DFT results

crystal & space group & system & functional & result \\
\hline
Hf3NbO8 & P-4m2 & - & DFT (LDA) & density of states within about 0.4 eV of the Fermi level 0.258 states/eV per atom \\
Nb3Ta4C7 & R-3m & -1.5% biaxial strain in the (0001) plane & DFT-PBEsol & density of states within about 0.4 eV of the Fermi level 0.329 states/eV per atom; energy relative to the unstrained cell 10.26 meV/atom; mean in-plane stress, positive in tension -9.885 GPa \\